Calculated properties

| Compound | Symmetry | Functional | ρ [g/cm3] | Energy relative to competing phases [meV per atom] | Cohesive energy [eV atom⁻¹] | D(E_F) [per eV per atom] |
|---|---|---|---|---|---|---|
| ScTi8N11 | No. 12 | r²SCAN | 4.53 | 83 | 6.43 | 0.30 |